Calculated properties

Formula & Symmetry & System & Theory & Atomic volume [Å^3/atom] \\
\hline
MgCd$_4$S$_2$Se$_3$ & R3m & -3% axial strain in the [0001] direction & PET-MAD-S 1.6+D3(BJ) (machine-learned potential) & 26.1 \\
CuAgSiSe3 & P21 & - & PBEsol & 22.0 \\